Relaxed structures from a DFT study of C on Te's site beside a vacancy of Te across the layer in free-standing monolayer 2H-MoTe2

They can include metastable forms and reference structures, such as a clean host or a free molecule. Learned potentials proposed many of the starting structures, and made any amorphous part.

A slab (CMo36Te70, charge +2), relaxed in r2SCAN+rVV10:
107
Lattice="21.2375 0 0 -10.6187 18.3922 0 0 0 20" pbc="T T F"
Te 3.517 2.023 8.145
Te -8.841 17.406 8.143
Te 7.079 2.048 8.202
Te 10.62 2.05 8.207
Te 14.161 2.059 8.196
Te 17.739 2.084 8.185
Te -1.784 5.055 8.186
Te 5.304 5.09 8.201
Te 8.843 5.116 8.2
Te 12.374 5.119 8.197
Te 15.905 5.124 8.21
Te -0.004 8.128 8.211
Te 3.535 8.134 8.202
Te -3.55 8.167 8.196
Te 7.075 8.173 8.201
Te 10.61 8.182 8.201
Te 14.145 8.186 8.198
Te -5.313 11.239 8.207
Te -1.766 11.222 8.206
Te 1.779 11.217 8.21
Te 5.319 11.236 8.209
Te 8.85 11.248 8.202
Te 12.381 11.245 8.2
Te -7.082 14.307 8.203
Te -3.536 14.302 8.205
Te 0.013 14.299 8.209
Te 3.566 14.312 8.21
Te 7.114 14.332 8.202
Te 10.634 14.323 8.201
Te -5.322 17.38 8.223
Te -1.763 17.372 8.205
Te 1.789 17.379 8.206
Te 5.349 17.4 8.211
Te 1.738 4.952 8.263
Te 8.971 17.48 8.263
Mo 3.47 0.042 10
Mo 7.081 0.013 10
Mo 10.627 0.003 10
Mo 14.181 0.024 9.999
Mo 0.23 0.138 10
Mo 17.748 0.069 9.999
C -0.062 2.082 10.009
Mo 1.768 2.802 10.001
Mo 5.279 3.045 10
Mo -1.742 3.05 9.995
Mo 8.84 3.077 10
Mo 12.395 3.08 9.999
Mo 15.934 3.073 9.998
Mo -0.033 6.056 9.998
Mo 3.529 6.079 9.999
Mo 7.067 6.125 10
Mo 10.61 6.138 10
Mo 14.134 6.146 9.999
Mo 17.695 6.124 9.998
Mo -1.777 9.167 9.999
Mo 1.773 9.154 9.999
Mo 5.305 9.177 10
Mo 8.843 9.202 10
Mo 12.38 9.204 10
Mo 15.921 9.187 9.999
Mo 0.006 12.245 10
Mo -3.537 12.256 10
Mo 3.551 12.257 10
Mo 7.095 12.279 10
Mo 10.62 12.279 10
Mo 14.146 12.266 10
Mo -5.319 15.322 10
Mo -1.767 15.327 10
Mo 1.789 15.333 10
Mo 5.349 15.348 10
Mo -8.847 15.369 10
Mo 8.89 15.365 10
Te 1.737 4.952 11.736
Te 8.97 17.481 11.735
Te 7.079 2.048 11.797
Te 10.621 2.05 11.792
Te 14.163 2.059 11.802
Te 17.743 2.086 11.809
Te -1.784 5.051 11.808
Te 5.304 5.09 11.798
Te 8.843 5.116 11.799
Te 12.375 5.119 11.801
Te 15.906 5.123 11.786
Te -0.004 8.127 11.787
Te 3.535 8.134 11.797
Te -3.549 8.166 11.802
Te 7.075 8.173 11.799
Te 10.61 8.182 11.798
Te 14.145 8.185 11.801
Te -5.313 11.238 11.792
Te -1.766 11.221 11.793
Te 1.779 11.216 11.79
Te 5.319 11.236 11.791
Te 8.85 11.248 11.798
Te 12.381 11.245 11.8
Te -7.082 14.307 11.797
Te -3.536 14.302 11.795
Te 0.013 14.299 11.791
Te 3.566 14.312 11.79
Te 7.114 14.333 11.797
Te 10.634 14.323 11.799
Te -5.322 17.38 11.777
Te -1.763 17.372 11.795
Te 1.789 17.379 11.793
Te 5.349 17.4 11.787
Te 3.517 2.023 11.855
Te -8.841 17.406 11.857

A slab (CMo36Te70), relaxed in r2SCAN+rVV10:
107
Lattice="21.2375 0 0 -10.6187 18.3922 0 0 0 20" pbc="T T F"
Te 7.063 2.045 8.204
Te 10.62 2.045 8.218
Te 14.177 2.045 8.203
Te 3.467 2.052 8.2
Te 17.773 2.052 8.201
Te -1.738 5.043 8.201
Te 1.74 5.043 8.202
Te 5.299 5.103 8.21
Te 8.847 5.106 8.204
Te 12.392 5.106 8.204
Te 15.94 5.103 8.21
Te 0.001 8.14 8.22
Te -3.529 8.161 8.203
Te 3.532 8.161 8.203
Te 7.075 8.175 8.205
Te 10.62 8.175 8.21
Te 14.165 8.175 8.204
Te -5.308 11.24 8.217
Te -1.768 11.231 8.217
Te 1.77 11.231 8.217
Te 5.31 11.241 8.218
Te 8.848 11.245 8.203
Te 12.392 11.245 8.203
Te -7.086 14.321 8.202
Te -3.546 14.312 8.217
Te 0.001 14.306 8.222
Te 3.548 14.311 8.216
Te 7.088 14.321 8.202
Te 10.62 14.319 8.209
Te -8.89 17.432 8.199
Te -5.339 17.389 8.219
Te -1.777 17.375 8.217
Te 1.779 17.375 8.217
Te 5.341 17.389 8.221
Te 8.892 17.431 8.199
Mo 3.493 0.029 10.008
Mo 7.065 0.011 10.006
Mo 10.62 0 10.008
Mo 14.174 0.013 10.006
Mo 17.747 0.029 10.008
Mo 0.001 0.139 9.982
Mo -1.647 2.997 9.983
Mo 1.651 2.996 9.983
Mo 5.278 3.051 9.991
Mo 8.834 3.067 10.003
Mo 12.407 3.067 10.003
Mo 15.961 3.05 9.991
Mo -3.51 6.113 9.991
Mo 0.001 6.077 10.008
Mo 3.513 6.114 9.991
Mo 7.079 6.13 9.997
Mo 10.62 6.125 10
Mo 14.16 6.132 9.997
Mo -5.3 9.183 10.002
Mo -1.77 9.178 10.006
Mo 1.773 9.178 10.006
Mo 5.302 9.183 10.003
Mo 8.844 9.201 9.999
Mo 12.396 9.201 9.999
Mo -7.086 12.277 10.001
Mo -3.538 12.263 10.007
Mo 0.001 12.255 10.011
Mo 3.54 12.263 10.008
Mo 7.089 12.277 10.002
Mo 10.62 12.263 9.996
Mo -5.326 15.336 10.005
Mo -1.775 15.332 10.011
Mo 1.778 15.332 10.011
Mo 5.327 15.335 10.005
Mo -8.849 15.362 9.989
Mo 8.851 15.362 9.989
C 0.002 2.043 10.46
Te 10.62 2.05 11.792
Te 3.444 2.072 11.789
Te 7.053 2.052 11.799
Te 14.187 2.052 11.8
Te 17.797 2.072 11.787
Te -1.745 5.012 11.788
Te 1.747 5.013 11.787
Te 5.295 5.101 11.776
Te 8.845 5.11 11.796
Te 12.394 5.11 11.796
Te 15.944 5.101 11.775
Te -3.531 8.148 11.799
Te 0.001 8.14 11.793
Te 3.534 8.149 11.799
Te 7.077 8.171 11.795
Te 10.62 8.176 11.788
Te 14.162 8.172 11.795
Te -5.313 11.238 11.791
Te -1.771 11.228 11.8
Te 1.773 11.228 11.8
Te 5.315 11.239 11.792
Te 8.852 11.245 11.795
Te 12.388 11.245 11.794
Te -7.098 14.326 11.798
Te -3.551 14.311 11.799
Te 0.001 14.306 11.8
Te 3.553 14.311 11.8
Te 7.1 14.326 11.798
Te 10.62 14.324 11.773
Te -8.92 17.44 11.786
Te -5.339 17.389 11.792
Te -1.779 17.379 11.801
Te 1.781 17.38 11.801
Te 5.341 17.389 11.791
Te 8.923 17.44 11.787

A slab (CMo36Te70, net moment 2 μB), relaxed in r2SCAN+rVV10:
107
Lattice="21.2375 0 0 -10.6187 18.3922 0 0 0 20" pbc="T T F"
Te 3.475 2.016 8.183
Te 7.061 2.04 8.198
Te 10.616 2.046 8.201
Te 14.173 2.055 8.199
Te 17.758 2.075 8.179
Te 1.713 4.976 8.238
Te -1.766 5.067 8.166
Te 5.283 5.088 8.2
Te 8.837 5.107 8.195
Te 12.383 5.111 8.194
Te 15.929 5.113 8.2
Te -0.003 8.143 8.204
Te 3.524 8.139 8.197
Te -3.541 8.167 8.197
Te 7.067 8.17 8.195
Te 10.61 8.178 8.196
Te 14.154 8.18 8.194
Te -5.309 11.244 8.2
Te -1.766 11.231 8.2
Te 1.774 11.227 8.203
Te 5.313 11.238 8.203
Te 12.386 11.249 8.195
Te 8.847 11.25 8.195
Te -7.08 14.319 8.198
Te -3.536 14.306 8.201
Te 0.009 14.304 8.203
Te 3.558 14.314 8.203
Te 7.107 14.336 8.199
Te 10.628 14.332 8.199
Te -8.847 17.423 8.167
Te -5.317 17.376 8.21
Te -1.767 17.372 8.202
Te 1.785 17.378 8.201
Te 5.343 17.395 8.204
Te 8.948 17.478 8.239
Mo 3.516 0.003 10.004
Mo 7.078 0.002 9.996
Mo 10.625 0.001 9.993
Mo 14.177 0.013 9.993
Mo 0.138 0.146 10.011
Mo 17.727 0.056 9.995
Mo 1.665 2.878 10.002
Mo 5.276 3.043 9.989
Mo -1.748 3.082 10.014
Mo 8.833 3.065 9.991
Mo 12.392 3.071 9.991
Mo 15.953 3.073 9.989
Mo -3.532 6.118 9.987
Mo -0.043 6.088 9.997
Mo 3.504 6.09 9.99
Mo 7.062 6.123 9.988
Mo 10.61 6.131 9.988
Mo 14.151 6.136 9.988
Mo -1.771 9.184 9.993
Mo 1.768 9.172 9.993
Mo 5.296 9.18 9.99
Mo 8.839 9.201 9.988
Mo 12.383 9.202 9.988
Mo 15.926 9.195 9.99
Mo -7.084 12.271 9.991
Mo -3.535 12.26 9.993
Mo 0.004 12.255 9.994
Mo 3.545 12.262 9.992
Mo 7.088 12.28 9.99
Mo 10.618 12.276 9.988
Mo -5.308 15.328 9.996
Mo -1.765 15.327 9.995
Mo 1.783 15.333 9.994
Mo 5.335 15.346 9.993
Mo -8.844 15.359 9.989
Mo 8.876 15.373 9.991
C -0.11 2.073 10.358
Te 3.474 2.039 11.803
Te 7.061 2.045 11.787
Te 10.617 2.048 11.782
Te 14.176 2.057 11.784
Te 17.749 2.066 11.825
Te 1.712 4.986 11.753
Te -1.771 5.072 11.834
Te 5.285 5.091 11.777
Te 8.837 5.109 11.783
Te 12.383 5.113 11.784
Te 15.928 5.114 11.779
Te -0.005 8.145 11.784
Te 3.526 8.138 11.786
Te -3.542 8.163 11.784
Te 7.069 8.169 11.782
Te 10.61 8.178 11.78
Te 14.153 8.179 11.784
Te -5.311 11.242 11.782
Te -1.767 11.231 11.786
Te 1.776 11.226 11.783
Te 5.314 11.237 11.779
Te 8.848 11.249 11.783
Te 12.384 11.248 11.783
Te -7.084 14.315 11.787
Te -3.535 14.303 11.789
Te 0.011 14.303 11.785
Te 3.559 14.313 11.783
Te 7.108 14.335 11.785
Te 10.627 14.328 11.78
Te -8.865 17.408 11.823
Te -5.311 17.372 11.789
Te -1.764 17.372 11.788
Te 1.785 17.379 11.786
Te 5.342 17.396 11.783
Te 8.929 17.475 11.764

A slab (CMo36Te70, net moment 4 μB), relaxed in r2SCAN+rVV10:
107
Lattice="21.2375 0 0 -10.6187 18.3922 0 0 0 20" pbc="T T F"
Te 3.467 2.044 8.179
Te 10.619 2.047 8.203
Te 14.18 2.05 8.207
Te 17.769 2.043 8.181
Te 7.057 2.05 8.205
Te -1.733 5.05 8.182
Te 1.733 5.051 8.182
Te 5.283 5.095 8.204
Te 8.842 5.109 8.203
Te 12.395 5.109 8.203
Te 15.954 5.094 8.205
Te -3.534 8.153 8.207
Te 0 8.153 8.211
Te 3.533 8.154 8.208
Te 7.074 8.17 8.204
Te 10.619 8.175 8.199
Te 14.163 8.169 8.203
Te -5.311 11.238 8.202
Te -1.77 11.232 8.203
Te 1.771 11.233 8.204
Te 5.311 11.239 8.205
Te 8.851 11.246 8.203
Te 12.386 11.246 8.202
Te -7.095 14.321 8.203
Te -3.547 14.308 8.201
Te 0.001 14.305 8.203
Te 3.547 14.308 8.204
Te 7.094 14.321 8.206
Te 10.618 14.334 8.203
Te -8.884 17.433 8.179
Te -5.329 17.383 8.206
Te -1.775 17.376 8.201
Te 1.776 17.375 8.203
Te 5.329 17.382 8.21
Te 8.883 17.433 8.18
Mo 3.507 0.02 9.996
Mo 7.069 0.006 9.994
Mo 10.619 0.002 9.994
Mo 14.168 0.007 9.997
Mo 17.732 0.02 9.999
Mo 0 0.064 10.003
C -0.001 2.044 10.036
Mo -1.714 3.034 10.006
Mo 1.714 3.034 10.005
Mo 5.268 3.058 9.997
Mo 8.842 3.067 9.995
Mo 12.396 3.067 9.996
Mo 15.968 3.056 9.999
Mo -3.512 6.102 10
Mo 0 6.094 10
Mo 3.513 6.102 9.999
Mo 7.063 6.121 9.996
Mo 10.619 6.133 9.995
Mo 14.174 6.122 9.997
Mo -5.307 9.19 9.996
Mo -1.77 9.185 9.998
Mo 1.77 9.185 9.999
Mo 5.306 9.19 9.997
Mo 8.85 9.196 9.996
Mo 12.387 9.196 9.995
Mo -7.083 12.268 9.994
Mo -3.542 12.261 9.994
Mo 0 12.258 9.996
Mo 3.541 12.261 9.997
Mo 7.084 12.268 9.997
Mo 10.618 12.28 9.995
Mo -5.321 15.334 9.994
Mo -1.773 15.33 9.994
Mo 1.773 15.33 9.995
Mo 5.32 15.333 9.998
Mo -8.861 15.365 9.996
Mo 8.861 15.366 9.998
Te 3.473 2.04 11.819
Te 7.059 2.049 11.785
Te 10.618 2.046 11.787
Te 14.177 2.049 11.788
Te 17.765 2.04 11.821
Te -1.734 5.054 11.821
Te 1.734 5.054 11.821
Te 5.286 5.095 11.792
Te 8.843 5.108 11.788
Te 12.394 5.109 11.789
Te 15.951 5.096 11.792
Te -3.535 8.156 11.789
Te 0 8.154 11.787
Te 3.535 8.155 11.789
Te 7.076 8.17 11.789
Te 10.619 8.175 11.791
Te 14.161 8.17 11.788
Te -5.312 11.24 11.787
Te -1.772 11.235 11.789
Te 1.77 11.234 11.79
Te 5.311 11.24 11.789
Te 8.852 11.245 11.789
Te 12.386 11.246 11.787
Te -7.094 14.32 11.786
Te -3.547 14.309 11.786
Te -0.001 14.306 11.787
Te 3.545 14.309 11.789
Te 7.094 14.32 11.788
Te 10.619 14.332 11.79
Te -8.879 17.429 11.817
Te -5.328 17.381 11.783
Te -1.776 17.375 11.787
Te 1.774 17.375 11.788
Te 5.328 17.382 11.786
Te 8.88 17.429 11.819

A slab (CMo36Te70, charge +1, net moment 1 μB), relaxed in r2SCAN+rVV10:
107
Lattice="21.2375 0 0 -10.6187 18.3922 0 0 0 20" pbc="T T F"
Te 3.496 2.036 8.188
Te 7.073 2.043 8.201
Te 10.619 2.047 8.208
Te 14.167 2.053 8.197
Te 17.752 2.069 8.19
Te 1.739 5.008 8.232
Te -1.765 5.061 8.189
Te 5.299 5.096 8.208
Te 8.842 5.11 8.201
Te 12.379 5.113 8.197
Te 15.916 5.117 8.2
Te -0.002 8.14 8.211
Te -3.543 8.168 8.196
Te 3.533 8.15 8.201
Te 7.073 8.173 8.201
Te 10.612 8.178 8.203
Te 14.151 8.181 8.197
Te -5.311 11.24 8.207
Te -1.767 11.229 8.207
Te 1.774 11.225 8.21
Te 5.314 11.238 8.21
Te 8.847 11.244 8.2
Te 12.385 11.244 8.201
Te -7.081 14.311 8.2
Te -3.54 14.306 8.208
Te 0.008 14.303 8.211
Te 3.557 14.311 8.21
Te 7.099 14.323 8.201
Te 10.626 14.318 8.206
Te -8.862 17.409 8.185
Te -5.325 17.38 8.216
Te -1.769 17.373 8.208
Te 1.784 17.377 8.207
Te 5.344 17.393 8.211
Te 8.927 17.448 8.23
Mo 3.501 0.02 10.006
Mo 7.075 0.009 10.002
Mo 10.625 0.002 10
Mo 14.178 0.017 9.998
Mo 17.741 0.049 10.002
Mo 0.093 0.119 10.002
Mo 1.71 2.93 10.003
Mo -1.695 3.031 9.981
Mo 5.291 3.048 9.997
Mo 8.838 3.069 9.999
Mo 12.398 3.074 9.997
Mo 15.947 3.071 9.987
Mo -0.024 6.077 10.003
Mo 3.517 6.104 9.997
Mo 7.071 6.129 9.998
Mo 10.613 6.131 9.997
Mo 14.145 6.138 9.993
Mo 17.701 6.118 9.987
Mo -1.773 9.175 9.998
Mo 1.771 9.169 10
Mo 5.303 9.182 9.999
Mo 8.841 9.2 9.998
Mo 12.385 9.201 9.997
Mo 15.926 9.187 9.997
Mo -3.538 12.258 10
Mo 0.004 12.251 10.001
Mo 3.546 12.26 10.001
Mo 7.09 12.275 9.999
Mo 10.616 12.268 9.997
Mo 14.15 12.269 9.999
Mo -8.844 15.35 9.996
Mo -5.318 15.328 10.001
Mo -1.769 15.328 10.002
Mo 1.783 15.332 10.001
Mo 5.338 15.342 10
Mo 8.865 15.36 9.996
C -0.039 2.063 10.258
Te 3.49 2.047 11.813
Te 7.072 2.046 11.799
Te 10.622 2.049 11.79
Te 14.176 2.058 11.793
Te 17.769 2.086 11.793
Te -1.772 5.036 11.795
Te 1.74 5.003 11.767
Te 5.299 5.097 11.787
Te 8.843 5.111 11.795
Te 12.383 5.114 11.795
Te 15.921 5.115 11.778
Te -0.005 8.142 11.789
Te 3.535 8.148 11.798
Te -3.542 8.157 11.794
Te 7.075 8.172 11.796
Te 10.613 8.178 11.791
Te 14.152 8.178 11.794
Te -5.312 11.237 11.79
Te -1.769 11.226 11.793
Te 1.775 11.225 11.792
Te 5.315 11.238 11.79
Te 8.849 11.244 11.796
Te 12.384 11.243 11.794
Te -7.084 14.31 11.798
Te -3.54 14.304 11.795
Te 0.008 14.303 11.793
Te 3.558 14.311 11.792
Te 7.103 14.324 11.797
Te 10.625 14.318 11.786
Te -8.876 17.409 11.815
Te -5.321 17.378 11.789
Te -1.767 17.374 11.795
Te 1.786 17.38 11.793
Te 5.34 17.394 11.788
Te 8.931 17.45 11.768

A slab (CMo36Te70), relaxed in HSE06:
107
Lattice="21.0747 0 0 -10.5374 18.2512 0 0 0 20" pbc="T T F"
Te 3.441 2.033 8.206
Te 7.006 2.029 8.213
Te 10.537 2.029 8.227
Te 14.069 2.029 8.213
Te 17.634 2.033 8.206
Te -1.724 5.007 8.206
Te 1.725 5.007 8.206
Te 5.258 5.065 8.217
Te 8.778 5.067 8.212
Te 12.296 5.067 8.212
Te 15.816 5.065 8.217
Te -3.503 8.096 8.213
Te 0 8.078 8.229
Te 3.503 8.096 8.213
Te 7.02 8.112 8.212
Te 10.537 8.112 8.219
Te 14.054 8.112 8.211
Te -1.755 11.145 8.224
Te 1.755 11.145 8.225
Te -5.269 11.154 8.227
Te 5.269 11.154 8.227
Te 8.779 11.158 8.211
Te 12.295 11.158 8.211
Te -7.034 14.212 8.212
Te -3.52 14.201 8.225
Te 0 14.196 8.231
Te 3.52 14.201 8.224
Te 7.034 14.212 8.212
Te 10.537 14.208 8.217
Te -1.764 17.242 8.225
Te 1.764 17.242 8.224
Te -8.82 17.297 8.205
Te -5.298 17.255 8.229
Te 5.298 17.255 8.229
Te 8.82 17.297 8.205
Mo 3.464 0.029 10.009
Mo 7.011 0.011 10.007
Mo 10.537 -0.001 10.009
Mo 14.064 0.011 10.007
Mo 17.611 0.029 10.008
Mo 0 0.145 9.982
Mo -1.631 2.97 9.982
Mo 1.631 2.97 9.983
Mo 5.234 3.03 9.993
Mo 8.764 3.045 10.004
Mo 12.311 3.045 10.003
Mo 15.84 3.03 9.992
Mo 0 6.029 10.009
Mo -3.485 6.061 9.992
Mo 3.485 6.062 9.992
Mo 7.025 6.084 9.998
Mo 10.537 6.077 10
Mo 14.05 6.084 9.998
Mo -5.262 9.11 10.003
Mo -1.758 9.109 10.007
Mo 1.758 9.109 10.007
Mo 5.262 9.11 10.004
Mo 8.774 9.13 10
Mo 12.3 9.13 10
Mo -7.035 12.182 10.003
Mo -3.511 12.169 10.009
Mo 0 12.159 10.012
Mo 3.511 12.169 10.009
Mo 7.035 12.182 10.003
Mo 10.537 12.168 9.998
Mo -8.787 15.246 9.992
Mo -5.285 15.217 10.007
Mo -1.764 15.215 10.012
Mo 1.764 15.215 10.011
Mo 5.285 15.217 10.007
Mo 8.787 15.246 9.992
C 0 2.028 10.5
Te 6.996 2.037 11.792
Te 10.538 2.034 11.784
Te 14.079 2.037 11.791
Te 3.415 2.057 11.781
Te 17.659 2.058 11.781
Te -1.733 4.972 11.781
Te 1.733 4.973 11.781
Te 5.255 5.063 11.771
Te 8.777 5.07 11.79
Te 12.298 5.07 11.79
Te 15.82 5.063 11.77
Te -3.505 8.083 11.791
Te 0 8.079 11.785
Te 3.505 8.084 11.792
Te 7.023 8.109 11.79
Te 10.537 8.112 11.781
Te 14.052 8.108 11.79
Te -1.758 11.142 11.795
Te 1.758 11.142 11.795
Te -5.274 11.151 11.784
Te 5.274 11.152 11.784
Te 8.783 11.158 11.79
Te 12.291 11.158 11.789
Te -7.046 14.217 11.791
Te -3.524 14.201 11.794
Te 0 14.196 11.793
Te 3.524 14.201 11.794
Te 7.046 14.217 11.791
Te 10.537 14.212 11.77
Te -1.766 17.246 11.795
Te 1.766 17.246 11.794
Te -8.855 17.307 11.781
Te -5.298 17.255 11.785
Te 5.298 17.255 11.785
Te 8.855 17.307 11.781

A slab (CMo36Te70, net moment 2 μB), relaxed in HSE06:
107
Lattice="21.0747 0 0 -10.5374 18.2512 0 0 0 20" pbc="T T F"
Te 3.409 2.011 8.23
Te 6.995 2.025 8.21
Te 10.534 2.032 8.213
Te 14.078 2.042 8.217
Te 17.658 2.068 8.232
Te 1.69 4.979 8.233
Te 5.235 5.049 8.211
Te -1.74 5.059 8.167
Te 8.766 5.062 8.207
Te 12.29 5.068 8.207
Te 15.815 5.077 8.204
Te -3.509 8.11 8.209
Te -0.001 8.098 8.213
Te 3.494 8.084 8.208
Te 7.011 8.101 8.206
Te 10.529 8.106 8.203
Te 14.047 8.111 8.204
Te 1.762 11.15 8.214
Te 5.27 11.149 8.21
Te -5.264 11.155 8.206
Te -1.75 11.154 8.21
Te 8.778 11.153 8.204
Te 12.293 11.151 8.203
Te -7.022 14.199 8.208
Te -3.506 14.199 8.21
Te 0.011 14.201 8.212
Te 3.531 14.206 8.214
Te 7.052 14.216 8.214
Te 10.549 14.202 8.201
Te -5.276 17.242 8.214
Te -1.754 17.243 8.216
Te 1.774 17.249 8.215
Te -8.776 17.259 8.165
Te 5.297 17.256 8.205
Te 8.868 17.309 8.237
Mo 7.016 0.003 10
Mo 10.545 0.006 9.999
Mo 14.081 0.01 9.998
Mo 17.589 0.019 9.998
Mo 0.127 0.076 10.026
Mo 1.574 2.926 9.999
Mo 5.224 3.023 9.994
Mo 8.761 3.038 9.997
Mo 12.299 3.045 9.996
Mo -1.642 3.106 10.025
Mo 15.845 3.065 9.996
Mo -3.507 6.074 9.99
Mo -0.043 6.068 10.004
Mo 3.474 6.052 9.993
Mo 7.004 6.072 9.992
Mo 10.528 6.079 9.992
Mo 14.051 6.083 9.992
Mo -5.27 9.125 9.992
Mo -1.753 9.125 9.997
Mo 1.754 9.113 9.998
Mo 5.255 9.11 9.993
Mo 8.772 9.121 9.99
Mo 12.287 9.122 9.989
Mo -7.025 12.166 9.99
Mo -3.508 12.169 9.995
Mo 0.005 12.17 9.998
Mo 3.522 12.171 9.996
Mo 7.031 12.173 9.992
Mo 10.538 12.17 9.988
Mo -8.784 15.22 9.988
Mo -5.265 15.211 9.997
Mo -1.749 15.211 9.999
Mo 1.77 15.217 9.998
Mo 5.293 15.233 9.996
Mo 8.822 15.234 9.993
Mo -7.055 18.222 10.005
C -0.125 1.961 10.429
Te 3.406 2.024 11.759
Te 6.995 2.03 11.785
Te 10.534 2.034 11.781
Te 14.08 2.044 11.778
Te 17.645 2.044 11.79
Te 1.699 4.973 11.754
Te -1.761 5.056 11.835
Te 5.237 5.052 11.774
Te 8.766 5.067 11.779
Te 12.29 5.072 11.78
Te 15.812 5.08 11.783
Te -3.513 8.108 11.777
Te -0.004 8.104 11.786
Te 3.499 8.083 11.782
Te 7.014 8.102 11.777
Te 10.529 8.109 11.777
Te 14.046 8.113 11.777
Te 5.273 11.148 11.777
Te -5.268 11.154 11.778
Te -1.753 11.155 11.783
Te 1.763 11.151 11.78
Te 8.781 11.152 11.776
Te 12.292 11.152 11.776
Te -7.027 14.196 11.776
Te -3.508 14.196 11.783
Te 0.012 14.2 11.784
Te 3.534 14.204 11.779
Te 7.055 14.215 11.775
Te 10.549 14.197 11.779
Te -8.79 17.238 11.835
Te -5.273 17.235 11.788
Te -1.753 17.243 11.783
Te 1.775 17.249 11.781
Te 5.299 17.255 11.79
Te 8.841 17.306 11.783

A slab (CMo36Te70, charge -1, net moment 1 μB), relaxed in r2SCAN+rVV10:
107
Lattice="21.2375 0 0 -10.6187 18.3922 0 0 0 20" pbc="T T F"
Te 3.483 2.041 8.185
Te 7.066 2.04 8.198
Te 10.618 2.04 8.209
Te 14.172 2.04 8.198
Te 17.755 2.042 8.186
Te -1.743 5.018 8.204
Te 1.743 5.016 8.207
Te 5.29 5.093 8.213
Te 8.844 5.103 8.199
Te 12.393 5.102 8.199
Te 15.948 5.092 8.213
Te 0 8.139 8.208
Te -3.528 8.151 8.198
Te 3.528 8.151 8.199
Te 7.071 8.17 8.197
Te 10.618 8.174 8.201
Te 14.166 8.17 8.195
Te -5.309 11.241 8.204
Te -1.768 11.229 8.201
Te 1.769 11.228 8.202
Te 5.309 11.241 8.206
Te 8.847 11.249 8.192
Te 12.39 11.249 8.191
Te -7.088 14.331 8.19
Te -3.544 14.309 8.201
Te 0.001 14.303 8.206
Te 3.545 14.309 8.202
Te 7.088 14.33 8.192
Te 10.619 14.335 8.194
Te -5.331 17.386 8.21
Te -1.775 17.371 8.204
Te 1.776 17.371 8.205
Te 5.331 17.386 8.211
Te -8.891 17.459 8.197
Te 8.894 17.459 8.199
Mo 3.516 0.027 10.001
Mo 7.074 0.004 9.997
Mo 14.163 0.004 9.998
Mo 17.723 0.028 10.001
Mo 0.003 0.201 9.971
Mo -1.712 2.989 10.015
Mo 1.706 2.98 10.012
Mo 5.29 3.039 9.991
Mo 15.947 3.038 9.991
Mo 8.837 3.062 9.995
Mo 12.4 3.061 9.995
Mo -3.509 6.11 9.991
Mo -0.001 6.087 9.996
Mo 3.509 6.109 9.992
Mo 7.077 6.127 9.991
Mo 10.618 6.124 9.99
Mo 14.16 6.128 9.99
Mo -5.301 9.186 9.989
Mo -1.77 9.182 9.994
Mo 1.77 9.182 9.995
Mo 5.3 9.185 9.992
Mo 8.843 9.203 9.987
Mo 12.395 9.203 9.986
Mo -7.087 12.282 9.986
Mo -3.536 12.263 9.991
Mo 0 12.254 9.994
Mo 3.536 12.263 9.993
Mo 7.087 12.282 9.988
Mo 10.619 12.273 9.98
Mo -5.318 15.334 9.992
Mo -1.774 15.328 9.996
Mo 1.774 15.328 9.997
Mo 5.319 15.333 9.994
Mo -8.852 15.372 9.975
Mo 8.853 15.372 9.977
Mo 0 18.386 9.997
C -0.004 2.099 10.472
Te 7.063 2.043 11.793
Te 10.618 2.043 11.783
Te 14.173 2.043 11.794
Te 3.479 2.057 11.812
Te 17.756 2.055 11.815
Te -1.735 5.034 11.806
Te 1.734 5.03 11.802
Te 5.291 5.095 11.772
Te 8.845 5.107 11.786
Te 12.393 5.107 11.785
Te 15.946 5.096 11.771
Te 0 8.14 11.781
Te 3.53 8.149 11.788
Te -3.53 8.151 11.786
Te 7.075 8.173 11.783
Te 10.619 8.178 11.774
Te 14.163 8.173 11.781
Te -5.314 11.242 11.774
Te -1.771 11.228 11.785
Te 1.77 11.228 11.786
Te 5.314 11.242 11.776
Te 8.852 11.252 11.778
Te 12.386 11.252 11.777
Te -7.101 14.333 11.781
Te -3.548 14.307 11.785
Te 0 14.301 11.785
Te 3.548 14.307 11.787
Te 7.101 14.334 11.783
Te 10.619 14.336 11.759
Te -5.329 17.381 11.784
Te -1.775 17.37 11.79
Te 1.775 17.371 11.79
Te 5.33 17.382 11.785
Te -8.922 17.459 11.764
Te 8.923 17.461 11.764
